Ca4Nb2O9 (#14) by r2SCAN meta-GGA -> RMS atomic displacement (Ca, a axis, 298 K) 0.087 Å, b-axis RMS displacement of Ca at 298 K 0.084 Å, 298 K rms displacement ⟨u_c²⟩^(1/2) of calcium atoms 0.091 Å, RMS atomic displacement (Nb, a axis, 298 K) 0.063 Å, b-axis RMS displacement of Nb at 298 K 0.062 Å, 298 K rms displacement ⟨u_c²⟩^(1/2) of niobium atoms 0.061 Å
BaSeO4 (#14) by r2SCAN meta-GGA -> RMS atomic displacement (Ba, a axis, 298 K) 0.100 Å, b-axis RMS displacement of Ba at 298 K 0.096 Å, 298 K rms displacement ⟨u_c²⟩^(1/2) of barium atoms 0.094 Å, RMS atomic displacement (Se, a axis, 298 K) 0.091 Å, b-axis RMS displacement of Se at 298 K 0.093 Å, 298 K rms displacement ⟨u_c²⟩^(1/2) of selenium atoms 0.091 Å
Ba3Sc2O5S (#123) by r2SCAN meta-GGA -> 298 K rms displacement ⟨u_c²⟩^(1/2) of sulfur atoms 0.156 Å, √⟨u_⊥c²⟩ of S at 298 K 0.099 Å
ZnBeS2 (#122) by r2SCAN meta-GGA -> 298 K rms displacement ⟨u_c²⟩^(1/2) of zinc atoms 0.096 Å, √⟨u_⊥c²⟩ of Zn at 298 K 0.091 Å, 298 K rms displacement ⟨u_c²⟩^(1/2) of beryllium atoms 0.091 Å, √⟨u_⊥c²⟩ of Be at 298 K 0.091 Å, 298 K rms displacement ⟨u_c²⟩^(1/2) of sulfur atoms 0.080 Å, √⟨u_⊥c²⟩ of S at 298 K 0.078 Å
ZnSeO3 (P21/c) by r2SCAN meta-GGA -> RMS atomic displacement (Zn, a axis, 298 K) 0.112 Å, b-axis RMS displacement of Zn at 298 K 0.106 Å, 298 K rms displacement ⟨u_c²⟩^(1/2) of zinc atoms 0.104 Å, RMS atomic displacement (Se, a axis, 298 K) 0.093 Å, b-axis RMS displacement of Se at 298 K 0.102 Å, 298 K rms displacement ⟨u_c²⟩^(1/2) of selenium atoms 0.105 Å
BaYCo2O5 (P1) by r2SCAN+U -> RMS atomic displacement (Co, a axis, 298 K) 0.072 Å, b-axis RMS displacement of Co at 298 K 0.068 Å, 298 K rms displacement ⟨u_c²⟩^(1/2) of cobalt atoms 0.069 Å, RMS atomic displacement (O, a axis, 298 K) 0.096 Å, b-axis RMS displacement of O at 298 K 0.084 Å, 298 K rms displacement ⟨u_c²⟩^(1/2) of oxygen atoms 0.084 Å
SrGeN2 (#15) by r2SCAN meta-GGA -> RMS atomic displacement (N, a axis, 298 K) 0.081 Å, b-axis RMS displacement of N at 298 K 0.081 Å, 298 K rms displacement ⟨u_c²⟩^(1/2) of nitrogen atoms 0.073 Å
α-GaGeTe by r2SCAN+rVV10 -> 298 K rms displacement ⟨u_c²⟩^(1/2) of gallium atoms 0.121 Å, √⟨u_⊥c²⟩ of Ga at 298 K 0.116 Å, 298 K rms displacement ⟨u_c²⟩^(1/2) of germanium atoms 0.116 Å, √⟨u_⊥c²⟩ of Ge at 298 K 0.108 Å, 298 K rms displacement ⟨u_c²⟩^(1/2) of tellurium atoms 0.127 Å, √⟨u_⊥c²⟩ of Te at 298 K 0.109 Å
MgSc2SnO6 (#146) by r2SCAN meta-GGA -> 298 K rms displacement ⟨u_c²⟩^(1/2) of oxygen atoms 0.075 Å, √⟨u_⊥c²⟩ of O at 298 K 0.070 Å
BaSrTiO4 (I4mm) by r2SCAN meta-GGA -> 298 K rms displacement ⟨u_c²⟩^(1/2) of oxygen atoms 0.085 Å, √⟨u_⊥c²⟩ of O at 298 K 0.094 Å
Zn2GaV3O8 (#148) by r2SCAN+U -> 298 K rms displacement ⟨u_c²⟩^(1/2) of oxygen atoms 0.068 Å, √⟨u_⊥c²⟩ of O at 298 K 0.068 Å
Sr6HoSc(BO3)6 (#148) by r2SCAN meta-GGA -> 298 K rms displacement ⟨u_c²⟩^(1/2) of strontium atoms 0.084 Å, √⟨u_⊥c²⟩ of Sr at 298 K 0.087 Å, 298 K rms displacement ⟨u_c²⟩^(1/2) of holmium atoms 0.068 Å, √⟨u_⊥c²⟩ of Ho at 298 K 0.074 Å, 298 K rms displacement ⟨u_c²⟩^(1/2) of scandium atoms 0.065 Å, √⟨u_⊥c²⟩ of Sc at 298 K 0.071 Å
AgBiF4 (#123) by r2SCAN meta-GGA -> 298 K rms displacement ⟨u_c²⟩^(1/2) of silver atoms 0.105 Å, √⟨u_⊥c²⟩ of Ag at 298 K 0.125 Å, 298 K rms displacement ⟨u_c²⟩^(1/2) of bismuth atoms 0.107 Å, √⟨u_⊥c²⟩ of Bi at 298 K 0.090 Å, 298 K rms displacement ⟨u_c²⟩^(1/2) of fluorine atoms 0.120 Å, √⟨u_⊥c²⟩ of F at 298 K 0.131 Å
ZrGeSe3S (#36) by r2SCAN+rVV10 -> RMS atomic displacement (Se, a axis, 298 K) 0.092 Å, b-axis RMS displacement of Se at 298 K 0.105 Å, 298 K rms displacement ⟨u_c²⟩^(1/2) of selenium atoms 0.110 Å, RMS atomic displacement (S, a axis, 298 K) 0.104 Å, b-axis RMS displacement of S at 298 K 0.126 Å, 298 K rms displacement ⟨u_c²⟩^(1/2) of sulfur atoms 0.103 Å
Co3O2F4 (#14) by r2SCAN+U -> RMS atomic displacement (Co, a axis, 298 K) 0.072 Å, b-axis RMS displacement of Co at 298 K 0.071 Å, 298 K rms displacement ⟨u_c²⟩^(1/2) of cobalt atoms 0.066 Å, RMS atomic displacement (O, a axis, 298 K) 0.090 Å, b-axis RMS displacement of O at 298 K 0.085 Å, 298 K rms displacement ⟨u_c²⟩^(1/2) of oxygen atoms 0.077 Å
Cu2Ga2TeS3 (#5) by r2SCAN meta-GGA -> RMS atomic displacement (Cu, a axis, 298 K) 0.117 Å, b-axis RMS displacement of Cu at 298 K 0.124 Å, 298 K rms displacement ⟨u_c²⟩^(1/2) of copper atoms 0.120 Å, RMS atomic displacement (Ga, a axis, 298 K) 0.093 Å, b-axis RMS displacement of Ga at 298 K 0.094 Å, 298 K rms displacement ⟨u_c²⟩^(1/2) of gallium atoms 0.096 Å